Simulation summary

According to ωB97M-V//ωB97X-D3(BJ), the gas-phase dissociation InCl(OH)2⁻ → InCl(OH) + OH⁻ (remark: not checked against measurements) has a ΔE of dissociation at 0 K of 3.51 eV.

At the HSE06 ΔSCF on r²SCAN+rVV10 geometries level, an N atom (in a molecule with no bond to the surface; bonded to 2 C and Si; one of 2 alike) of intact adsorbed SiH2(NEt2)2 on amorphous SiO2 with 4.1 Si-CH3 per nm² (coverage 0.69 per nm²) (remark: not checked against measurements; one small patch, and a learned potential made the glass) shows a core-level N 1s binding-energy shift (relative to N bonded to 2 C and Si in gaseous SiH2(NEt2)2) of -0.95 eV.

According to r2SCAN meta-GGA, an extra Zn atom in amorphous Ta2N (relaxed from the largest voids, mean over sites) (remark: a learned potential made the glass) has a Bader partial charge of zinc at rest, not at the saddle point of -0.52 e, a Bader volume of Zn at rest of 14.9 Å^3, a μ(Zn) at the equilibrium site of 0.0 Bohr magnetons and a d_NN of Zn at its relaxed site of 2.36 angstrom.

At the ωB97M-V//ωB97X-D3(BJ) level, the gas-phase dissociation CuCp(NCMe)⁻ (rearranged) → Cu(NCMe)⁻ (as loosely held pieces) + Cp (NCMe: acetonitrile) (remark: not checked against measurements) shows a ΔE of dissociation at 0 K of 2.25 eV.

At the HSE06 hybrid DFT level, an aluminum–nitrogen defect pair (Al_Zn–N_O) in InGaZnO4 [P2/m] (cation-ordered structure, lowest-energy configuration for each charge state) (remark: not checked against measurements) shows a V_rel (q = 0) of -4.5 Å^3, a dE_f/dε for biaxial strain in the (001) plane, tension positive, q = 0 of 66 meV/% and a dE_f/dε (uniaxial stress ∥ [100], tensile ε > 0, q = 0) of 26 meV/%.

At the HSE06 ΔSCF on r²SCAN+rVV10 geometries level, a surface Al atom (bonded to F and 3 O; 1.6 Å below the adsorbate-free surface's top heavy atom) beside intact adsorbed ClF3 on non-crystalline Al2O3 carrying 7.2 fluorine atoms per nm² of surface (areal coverage of 0.90 per square nanometer) (remark: its lab check passed, but had no case like this; one small patch, and a learned potential made the glass; the surface is metastable, as it has a lower form; partly dissociated, with a bond stretched by over 18%; a bond of the surface opens) shows an Al 2p3/2 CLS relative to the substrate component of -0.10 eV.

At the HSE06 hybrid DFT level, wurtzite AlN co-doped with Zn (25% of cation sites) and Ge (25% of cation sites) (stress-free, Al24Zn12Ge12N48 SQS supercell, one configuration, monodomain) (remark: not checked against measurements) shows an elastic stiffness coefficient c11 (Voigt notation) of 353 GPa, an elastic stiffness coefficient c12 (Voigt notation) of 128 GPa, an elastic stiffness coefficient c13 (Voigt notation) of 99 GPa, an elastic stiffness coefficient c33 (Voigt notation) of 375 GPa and an elastic stiffness coefficient c44 (Voigt notation) of 100 GPa.

At the optB88-vdW on rev-vdW-DF2 geometries level, an ordered monolayer of the alkyne C14H26 (R-C≡CH → RCC* + ½ H2, R = dodecyl) on clean cobalt (0001) surface (molecules packed at 3.81 per nm², 1 to a cell) (remark: not checked against measurements) shows an energy of reaction per attached molecule starting from the unfunctionalised substrate and the gas (negative if downhill) of -3.19 eV.